Calculated properties

According to r²SCAN+rVV10, wurtzite Al0.75Sc0.25N with O on 6.25% of the anion sites and compensating vacancies on 2.08% of the cation sites ((0001) film at -2% biaxial strain, one quasi-random Al35Sc12N45O3 cell, lowest unconstrained path found for polarization reversal in 48 formula units) (remark: not checked against measurements) has an energy barrier to polarisation reversal, ΔE$_b$ of 76.2 meV per formula unit.
At the hybrid DFT (HSE06) level, Si on C's site near the interface of SiO2 on 4H-SiC(1-100) (0.2 Å into the amorphous SiO2 from interface 2, at a site bonded to 1 O + 3 Si) (remark: one site in one model; its depth differs with its charge; this method missed its lab check) shows a Fermi contact coupling of 29Si at the atom carrying the most spin, charge state +1 of -11.2 MHz.
According to ωB97M-V//ωB97X-D3(BJ), the gas-phase dissociation P(OH)(OiPr)2 → P(OH)(OiPr) + OiPr (remark: not checked against measurements) has a D_0 of 4.08 eV.
At the r²SCAN-D4//ωB97X-D3(BJ) level, gaseous Co(acac)(CO) (name: (acetylacetonato)(carbonyl)cobalt) (remark: the singlet is spin-contaminated, so the true gap is probably about twice this) shows a S–T gap E$_{singlet}$ − E$_{triplet}$ (without ZPVE) of 0.56 eV.
At the LAK on r²SCAN geometries level, an O atom (bonded to 3 Ga; 3.33 Å from the defect) at an O vacancy (charge +2; the missing O was bonded to 3 Ga; nearest metals Ga at 1.6 Å, Ga at 2.5 Å, Ga at 2.7 Å, Ga at 3.2 Å and Ga at 3.3 Å) in amorphous Ga2O3 (remark: such values missed their lab check; a learned potential made the glass) shows a NQCC C_Q for ¹⁷O of 5.35 MHz.
At the PBEsol on rescaled r²SCAN geometries level, S bound to the Ta vacancy in hexagonal tantalum disilicide (space group P6$_2$22) (remark: not checked against measurements) shows a log₁₀(N$_{vac}$/N$_{host}$) for a trapped S fraction of 0.5 at T = 100 °C of -54.0, a log₁₀(N$_{vac}$/N$_{host}$) for a trapped S fraction of 0.5 at T = 400 °C of -30.2 and a log₁₀(N$_{vac}$/N$_{host}$) for a trapped S fraction of 0.5 at T = 800 °C of -19.1.
According to r²SCAN+rVV10, a Sn atom (in C4H13N2OSn; bonded to 2 N and O, and to 2 O of the surface) of the adsorbed product of the step O-Sn(NMe2)3* + H2O → O-Sn(NMe2)2(OH)* + HNMe2 (earlier: Sn(NMe2)4 binds at O-H and loses NMe2 as HNMe2) on hydroxyl-terminated wurtzite ZnO(0001) with bridging OH at a surface density of 5.6 nm⁻² (adsorbed at a surface density of 0.92 × 10¹⁴ per cm²) (remark: the slab has an unscreened polarization field; the product may have lower forms) has a shortest Sn–N bond length of 2.03 angstrom, a maximum bond distance r$_{max}$(Sn–N) of 2.26 angstrom, a r(Sn-O) of 2.18 angstrom, a d$_{min}$(Sn_ads–O_surf) of 1.94 angstrom, a longest Sn–O(surf) bond length of 2.07 angstrom and a height z (z = 0 at the top heavy atom of the adsorbate-free surface) of 1.2 angstrom.
At the r²SCAN molecular dynamics level, one impact of a neutral 50 eV Ar atom on initially adsorbate-free p(2×2) asymmetric-dimer Si(100) slab with F added at an areal density of 13.5 nm⁻² (30° off-normal incidence, trajectory 1.53 Å from F sitting 1.0 Å above the top and 1.74 Å from F sitting 0.9 Å above the top, 0 K substrate, depths referenced to the uppermost host atom, positive downward, negative above it) (remark: one trajectory, not a mean) shows a lattice kinetic energy of the slab at time 453.1 fs of 10.00 eV, a lattice kinetic energy of the slab at time 493.2 fs of 9.34 eV and a lattice kinetic energy of the slab at time 698.8 fs of 6.74 eV.
According to B3LYP-D4/C-PCM, the aqueous-phase intermediate of Si-N bond breaking in cluster Si(OH)$_3$-NHSiH$_3$ (Si3N4 model) by H$_3$PO$_4$ (6 further explicit waters, etchant at 1 mol/L, associative path; at this point: adduct) has an internuclear distance of the scissile Si–N bond to the leaving group of 1.987 angstrom.
At the harmonic transition-state theory on RPBE//rev-vdW-DF2 level, the reaction AlH$_3$(N(CH$_3$)$_3$)* → AlH$_3$* + N(CH$_3$)$_3$* on Mo(110) carrying 8.0 preadsorbed Cl per nm² (1.12 nm² surface supercell) (remark: the barrier may be too high, as the path starts above the reactants' lowest state; the layer rearranges into a higher form than its reference, and a lower one may exist; only an estimate, as no saddle converged; may be too fast, as any rise to the separated fragments isn't counted) shows a log10 of the reactive uptake coefficient at 300 °C, excluding site blocking by the layer of -15.1.
At the r²SCAN ΔSCF level, an O atom (neighbours Ga at 1.86 Å (which has 4 O), In at 2.02 Å (4 O), In at 2.34 Å (5 O); 1.7 Å from the defect) at an O vacancy (charge +2; the missing O was bonded to 2 In and 1 Ga; nearest metals In at 1.6 Å, Ga at 2.6 Å, In at 2.6 Å, Ga at 3.1 Å and Ga at 3.6 Å) in amorphous In-Ga oxide (In:Ga = 1:2) (remark: not checked against measurements; a learned potential made the glass; includes a lasting rearrangement of the glass; without the cell's charged background, about 0.2 eV higher per unit of positive charge) shows a ΔE$_B$(O 1s) with respect to the pristine-film O average of 0.18 eV.
At the RPBE level, Ti at the Σ5 (001) twist grain boundary in fcc Al (1.25 solute atoms per nm²) (remark: the same calculation in r2SCAN missed its lab check) shows a segregation energy at the most favorable segregation site, referenced to the lowest-energy bulk Al site (negative means segregation is favorable) of -0.22 eV.
At the HSE06 on r²SCAN+rVV10 geometries level, polar orthorhombic (Pca21) ZrO2 with Sr on 6.25% of the cation sites and compensating vacancies on 3.12% of the O sites ((001) film at -2% biaxial strain, one quasi-random Zr30Sr2O62 cell, lowest unconstrained path found for polarization reversal in 32 formula units) shows a calculated band gap (at the transition state) of 5.12 eV.
At the G0W0@ωB97X-D3(BJ)//ωB97X-D3(BJ) level, gaseous ZnMe(nBu) (name: butyl(methyl)zinc) (remark: not checked against measurements) shows an E$_B$ of occupied level 8 (numbered from the HOMO, degenerate levels grouped) of 14.3 eV, an E$_B$ of occupied level 9 (numbered from the HOMO, degenerate levels grouped) of 14.6 eV, an E$_B$ of occupied level 10 (numbered from the HOMO, degenerate levels grouped) of 15.9 eV, an E$_B$ of occupied level 11 (numbered from the HOMO, degenerate levels grouped) of 16.4 eV, an E$_B$ of occupied level 12 (numbered from the HOMO, degenerate levels grouped) of 16.6 eV and an E$_B$ of occupied level 13 (numbered from the HOMO, degenerate levels grouped) of 19.0 eV.
At the hybrid DFT (HSE06) level, Ca on Ga's site next to a vacancy of N in wurtzite GaN (space group P63mc) (charge +1, spin 1/2, about Cs symmetry, nucleus: Ga with 4 N at 1.93 to 2.03 Å, 6.27 Å from the atom with the most spin) (remark: rough, as it's sensitive to the k-mesh; the isotropic part lacks core polarization) shows an isotropic hyperfine parameter a(⁶⁹Ga) of 12.6 MHz and a dipolar hyperfine coupling T(⁶⁹Ga) (A∥ = A$_{iso}$ + 2T) of 0.99 MHz.
According to LAK on r²SCAN geometries, an O atom (bonded to 1 In and 2 Ga; to 1 In, 2 Ga and 1 Zn without the defect; 2.48 Å from the defect) at an O vacancy holding one H (charge -1; as H on metal; the missing O was bonded to 2 Ga and 2 Zn; nearest metals Ga at 1.8 Å, Zn at 2.2 Å, Ga at 2.4 Å, Zn at 3.3 Å and Ga at 3.6 Å) in amorphous In-Ga-Zn oxide (In:Ga:Zn = 1:3:2) (remark: such values missed their lab check; a learned potential made the glass; metals trap two of the electrons, and in HSE06 such forms are almost never as stable as charge +1) has a NQCC C_Q for ¹⁷O of 4.64 MHz.
At the DFT (r2SCAN) level, Al on Zn's site next to a vacancy of In in InGaZnO4 (space group P2/m) (with its cations ordered, on the In site with 6 O neighbours at a mean 2.19 Å, net spin 1 μB at charge -1 and 0 μB at charge -2) (remark: such barriers missed their lab check, and real ones can be far lower) shows a classical electron-capture energy barrier from the crossing of the configuration-coordinate curves, initial charge -1 of 0.16 eV.
At the rev-vdW-DF2 level, HCOOH* dissociation to HCOO* and H* on the Ru(0001) surface at a Cp precoverage of 1.9 nm⁻² (1.59 nm² surface supercell) (remark: not checked against measurements) shows a reaction energy E$_{rxn}$, non-interacting separate adsorbates of -1.38 eV.
According to harmonic transition-state theory on rev-vdW-DF2, the reaction Ni(tmeda)Cl2* → Ni(tmeda)Cl* + Cl* on Al/Ni-terminated NiAl(110) precovered with 6.1 Cl per nm² (1.64 nm² cell, tmeda: tetramethylethylenediamine) (remark: this method missed its lab check on clean surfaces' barriers; the barrier may be too high, as the path starts above the reactants' lowest state; the layer rearranges into a higher form than its reference, and a lower one may exist; the search may have missed a lower arrangement of the layer; any barrier to entering the layer is left out; no saddle was found on the path; may be too fast, as any rise to the separated fragments isn't counted) has a log10 of the reactive uptake coefficient at 300 °C, excluding site blocking by the layer of 0.0.
According to r²SCAN on r²SCAN+rVV10 geometries, a C atom (in C2H5Zn; bonded to 2 H, C and Zn) of the adsorbed product of the step O-H* + ZnEt2 → O-ZnEt* + C2H6 on hydroxylated monoclinic ($\bar{1}$11) HfO$_2$ with surface densities of 2.3 × 10¹⁴ cm⁻² terminal OH, 2.3 × 10¹⁴ cm⁻² bridging OH and 2.3 × 10¹⁴ cm⁻² H$_2$O (adsorbed at a surface density of 0.76 × 10¹⁴ per cm²) (remark: the product may have lower forms) has a Bader charge on C in the ground state of -0.29 e, a Bader charge on C in the core-hole state, including the charge of the hole of -1.12 e and an adsorbate's uptake of Bader electrons in response to core ionisation (overstates the charge transfer) of 0.19.
At the PBE0-D3(BJ)/SMD//B3LYP-D4 level, the oxidation of the Si–Si bond in the silicon cluster model SiH(SiH$_3$)$_2$-SiH$_3$ by HO$_2$⁻ in aqueous solution (pathway other than the lowest located, oxidation via two or more elementary steps, 2 additional waters treated explicitly, 1 molar etchant) (remark: this method missed its lab check) shows a Gibbs free energy barrier at 25 °C (largest rise from the reactants or any preceding minimum) of 52.6 kJ mol⁻¹.
At the DD-r²SCAN level, a $\mathrm{Co_{Si}}$ center in zinc-blende carborundum (spin state with total moment 3 μB for defect charge 0 and 4 μB for defect charge -1, metastable form of the defect at charge 0) (remark: the spin is unsure; such values missed their lab check) shows a photoluminescence linewidth at 0 K for recombination of a conduction-band electron with the defect in charge state 0 of 0.37 eV and a PL FWHM (0 K, hole capture, initial charge -1) of 0.31 eV.
At the HISS level, an O vacancy with added H near the interface of amorphous Al$_2$O$_3$ on β-Ga$_2$O$_3$($\bar{2}$01) (3.1 Å into the a-Al$_2$O$_3$ from interface 1) (remark: one site in one model; one charge is only metastable; the passivant doesn't stay bonded at the defect; includes a wider rearrangement of the stack; its depth differs with its charge; the same calculation in HSE06 missed its lab check) shows a (+3/+2) trap energy level above the β-Ga$_2$O$_3$ valence band (E$_T$ − E$_V$) of 5.70 eV.
According to DD-RSH-CAM, Ge on Sb's site in Al4Sb3As (space group P-43m) (an ordered alloy) (remark: this method missed its lab check) has a most positive stable charge of 0.00 e and a lowest stable charge state of -1 e.